Calculated properties

Ni4Pd13Sn3 (Imma) | r2SCAN meta-GGA | density 11.05 g/cc | signed distance to the hull of all other phases (positive above) 38 meV atom⁻¹ | crystal binding energy relative to isolated atoms 4.36 eV per atom | density of states at the Fermi level 0.48 per eV per atom
ScVAsSe2 (P1) | r2SCAN+rVV10 | density 5.20 g/cc | signed distance to the hull of all other phases (positive above) 71 meV atom⁻¹ | crystal binding energy relative to isolated atoms 4.80 eV per atom | density of states at the Fermi level 0.23 per eV per atom
BiTaO4 (P-1) | r2SCAN meta-GGA | density 9.22 g/cc | signed distance to the hull of all other phases (positive above) 8 meV atom⁻¹ | crystal binding energy relative to isolated atoms 5.99 eV per atom [experimental value: BiTaO4 (phase not stated): density = 9.149 g/cm³ (from XRD lattice parameters)]
Al3B8 (Fmmm) | r2SCAN meta-GGA | density 2.85 g/cc | crystal binding energy relative to isolated atoms 5.49 eV per atom | density of states at the Fermi level 0.176 per eV per atom
Bi2Ni2S5 (C2/m) | r2SCAN+rVV10 | density 6.52 g/cc | signed distance to the hull of all other phases (positive above) 68 meV atom⁻¹ | crystal binding energy relative to isolated atoms 3.78 eV per atom
TeClF3 (P41) | r2SCAN+rVV10 | density 3.38 g/cc | signed distance to the hull of all other phases (positive above) 48 meV atom⁻¹ | crystal binding energy relative to isolated atoms 3.15 eV per atom
La2NiO5 (P21) | r2SCAN+U | density 6.55 g/cc | signed distance to the hull of all other phases (positive above) 68 meV atom⁻¹ | density of states at the Fermi level 0.22 per eV per atom
kesterite Cu2ZnSiS4 (I-4) | r2SCAN meta-GGA | density 4.04 g/cc | signed distance to the hull of all other phases (positive above) -18 meV atom⁻¹ | crystal binding energy relative to isolated atoms 3.90 eV per atom [experimental value: Cu2ZnSiS4 (α, orthorhombic): density = 3.964 g/cm³ (X-ray density)]